Calculations on GaAl3AsSb3 in Amm2 with HSE yield a first-shell Sb bond distance (max.) of 2.675 angstrom.